Computed values

At the B3LYP-D4/C-PCM with 12 explicit outer waters level, [In(NH3)4(H2O)2]³⁺ dissolved in water (octahedral structure, 2S + 1 = 1) shows a mean coordination bond length ⟨In–NH3⟩ of 2.248 Å, a mean bond length ⟨In–Ow⟩ of 2.286 Å, a number of hydrogen bonds donated to outer-sphere water molecules of 13 and a number of hydrogen bonds accepted from outer-sphere water molecules of 1.
At the HSE06 on r²SCAN geometries level, a Ga atom (bonded to 5 O; 3.97 Å from the defect) at an O vacancy (charge +2; the missing O was bonded to 1 In and 2 Ga; nearest metals Ga at 2.0 Å, Ga at 2.1 Å, In at 2.2 Å, Ga at 3.2 Å and In at 3.2 Å) in a-In-Ga-O (cation ratio In:Ga = 3:1) (remark: such values missed their lab check; a learned potential made the glass) shows a ⁷¹Ga quadrupolar coupling constant C_Q of -8.1 MHz.
At the ωB97M(2)//PBE0-D3(BJ) level, the gas-phase reaction SeI2 + NH3 → SeI(NH2) + HI (remark: not checked against measurements) shows an enthalpy of reaction at 298 K of 64.3 kJ/mol.
At the PBE0-D3(BJ)//ωB97X-D3(BJ) level, the gas-phase dissociative ionization e⁻ + Fe(CO)3 → Fe(CO)2 + CO⁺ + 2 e⁻ (remark: not checked against measurements) shows a thermochemical threshold Eth(0 K) of 15.48 eV.
At the rev-vdW-DF2//r²SCAN+rVV10 level, O/Ge(100)-p(2×2) (bare surface, buckled dimers) (surface coverage 0.78 /nm²) (remark: the same calculation in r2SCAN+rVV10 missed its lab check; a bond of the surface opens) shows an adsorption energy (negative if bound) of -5.55 eV and an adsorption energy per half O2 molecule consumed, free O2 as reference of -2.47 eV.
According to r²SCAN+rVV10, vacancy-compensated Be-doped Pca2₁ ZrO2, Be on 3.12% of cation sites and vacancies on 1.56% of O sites ((001) epitaxial film, 0% biaxial strain, alloy modeled by one Zr31BeO63 SQS) has an average Born effective charge of Be of 1.99 e, an average Born effective charge of Zr of 5.36 e and an average Born effective charge of O of -2.67 e.
At the LAK on r²SCAN geometries level, a Ga atom (neighbours O at 1.82, 1.83, 1.87 and 1.87 Å; nearest metal Ga at 2.95 Å; 2.91 Å from the defect) at interstitial H (charge 0; as H on metal; nearest metals Zn at 1.8 Å, Zn at 1.8 Å, Ga at 2.9 Å, Ga at 2.9 Å and Zn at 3.2 Å) in non-crystalline In–Ga–Zn oxide with [In]:[Ga]:[Zn] = 1:3:6 (remark: a learned potential made the glass; the structure isn't a minimum in HSE06; the isotropic part lacks core polarization; this form is never the stable one in HSE06) shows an isotropic hyperfine parameter for ⁶⁹Ga of -23.7 MHz, a smallest-magnitude principal value of the ⁶⁹Ga hyperfine tensor of -23.2 MHz, an intermediate-magnitude principal component of the gallium-69 hyperfine interaction of -23.4 MHz and a ⁶⁹Ga hyperfine principal value (largest in magnitude) of -24.5 MHz.
At the DFT (r2SCAN) level, vacancy-compensated La-doped Pca2₁ Hf0.5Zr0.5O2, La on 6.25% of cation sites and vacancies on 1.56% of O sites ((001) layer under equibiaxial strain of -1%, one Hf15Zr15La2O63 special quasi-random cell, domain-wall-free polarization reversal through the tetragonal phase) (remark: not checked against measurements; the tetragonal structure is distorted) shows a polarisation switching barrier of 59.9 meV per formula unit, a reaction energy of polarization switching, E_final − E_initial, without dopant rearrangement of 43.6 meV per formula unit and a spontaneous polarization Ps (half the switched charge along c) of 47.8 μC cm⁻².